elementary step Al(C<sub>2</sub>H<sub>5</sub>)Cl<sub>2</sub>* → Al(C<sub>2</sub>H<sub>5</sub>)Cl* + Cl* at the Al/Rh-terminated (110) surface of RhAl; r2SCAN+rVV10//rev-vdW-DF2 (remark: this method puts whole depositions too far uphill); energy of reaction with all species adsorbed separately -0.03 eV
H-covered Si(001)-2×1 with rebonded SB steps, reaction H* + H* → H2(g) (recombinative desorption) at two neighbouring rebonded atoms at a step's foot (Ge-H and Ge-H), 4.73 nm² cell; rev-vdW-DF2//r2SCAN+rVV10 (remark: not checked against measurements; its electronic state is in doubt); ΔE(ads. products), pre-desorption reaction energy 1.37 eV; E<sub>des</sub> of the gaseous product 0.13 eV
bond scission of adsorbed CH<sub>3</sub>C(C)C(CH)CH<sub>3</sub> that gives CH<sub>3</sub>C(C)C(C)CH<sub>3</sub>* and H* on ruthenium (0001); optB88-vdW//rev-vdW-DF2 (remark: not checked against measurements); energy of reaction with all species adsorbed separately -0.24 eV
amorphous SiO2 with 4.1 OH per nm², reaction O-H* + SiMe3(NEt2) → O-SiMe3* + HNEt2 (SiMe3(NEt2) = (diethylamino)trimethylsilane), 1.45 nm² cell; ωB97M-V//r2SCAN+rVV10 with a CCSD(T) cluster correction (remark: not checked against measurements; one patch of a glass that a learned potential made; the reference surface relaxed to a lower form; the slab has a lower form); E(adsorbed products) − E(separated reactants) -1.61 eV; reaction energy between isolated reactants and isolated products -1.00 eV; product desorption energy 0.61 eV